| formula | method | remark | result |
|---|---|---|---|
| CsN3(110) [I4/mcm]/SnO2(101) [P4_2/mnm] | r2SCAN+rVV10 | - | ideal work of separation (W_sep) 0.250 J/m²; minimum distance across the interface d_min 3.06 Å; potential step due to the interface dipole -2.38 eV |
| Sn(100) [I4_1/amd]/Be(0001) [P6_3/mmc], fit 2 | r2SCAN+rVV10 | - | ideal work of separation (W_sep) 1.27 J/m²; minimum distance across the interface d_min 2.58 Å; contact potential difference (CPD) -1.37 eV |
| CuGaO2(01-12) [R-3m]/GaAs(110) [F-43m] | r2SCAN+rVV10 | - | ideal work of separation (W_sep) 0.469 J/m²; minimum distance across the interface d_min 2.10 Å; potential step due to the interface dipole -0.165 eV |
| SnO2(101)/Ru(0001) interface | r2SCAN+rVV10 | this method failed a lab check: a work of adhesion's change between two substrates | separation work 2.44 J/m²; min(W_sep, 2γ_metal) 2.44 J/m²; contact angle 104 degrees |
| Al(111) [Fm-3m]/VB2(10-12) [P6/mmm], fit 4 | r2SCAN+rVV10 | - | ideal work of separation (W_sep) 3.19 J/m²; minimum distance across the interface d_min 2.14 Å; contact potential difference (CPD) 0.313 eV |
| Pm-3m TbMg(100) on Pnma NiSi(001) | r2SCAN+rVV10 | - | ideal work of separation (W_sep) 3.58 J/m²; minimum distance across the interface d_min 2.66 Å; contact potential difference (CPD) -1.88 eV |
| CuGaO2(01-12) [R-3m]/InAs(100) [F-43m], fit 2 | r2SCAN+rVV10 | - | ideal work of separation (W_sep) 0.804 J/m²; minimum distance across the interface d_min 2.19 Å; potential step due to the interface dipole 0.119 eV |
| Na(111) [Im-3m]/ThIr5(10-10) [P6/mmm] | r2SCAN+rVV10 | - | ideal work of separation (W_sep) 1.87 J/m²; minimum distance across the interface d_min 2.82 Å; contact potential difference (CPD) -2.98 eV |
| R-3c Cr2O3(0001) on R-3m SnSb2Te4(0001) | r2SCAN+rVV10 | - | ideal work of separation (W_sep) 0.486 J/m²; minimum distance across the interface d_min 2.81 Å; potential step due to the interface dipole -0.0505 eV |
| CuGaSe2(110) [I-42d]/LaScO3(100) [Pnma] | r2SCAN+rVV10 | - | ideal work of separation (W_sep) 1.17 J/m²; minimum distance across the interface d_min 1.87 Å; potential step due to the interface dipole 1.41 eV |
| LiRhO2(10-14) [R-3m]/Ga2O3(100) [C2/m], fit 2 | r2SCAN+rVV10 | - | ideal work of separation (W_sep) 2.29 J/m²; minimum distance across the interface d_min 1.98 Å; potential step due to the interface dipole -0.389 eV |
| Re(10-10) [P6_3/mmc]/PdSe2(001) [Pbca] | r2SCAN+rVV10 | this method failed a lab check: work of separation | ideal work of separation (W_sep) 2.61 J/m² |
| Mo(110) [Im-3m]/LaBO3(100) [Pnma] | r2SCAN+rVV10 | this method failed a lab check: work of separation | ideal work of separation (W_sep) 1.58 J/m² |
| baddeleyite-structured ZrO2(−111)/Au(111) interface | r2SCAN+rVV10 | this method failed a lab check: a work of adhesion's change between two substrates | separation work 0.760 J/m²; min(W_sep, 2γ_metal) 0.756 J/m²; contact angle 112 degrees |
| K3P(10-10) [P6_3/mmc]/Ta3N5(110) [Cmcm] | r2SCAN+rVV10 | - | ideal work of separation (W_sep) 0.862 J/m²; minimum distance across the interface d_min 2.57 Å; potential step due to the interface dipole -2.32 eV |
| Fm-3m Al(111) on C2/c Al2Ge2O7(11-1), fit 2 | r2SCAN+rVV10 | this method failed a lab check: work of separation | ideal work of separation (W_sep) 1.01 J/m² |